Simulation summary

DFT-r2SCAN gives tetragonal FeNi<sub>2</sub>Cu (space group I4/mmm) a reflectance (450 nm) of 67 %, a reflectance (550 nm) of 66 %, a reflectance (633 nm) of 67 % and a reflectance (650 nm) of 66 %.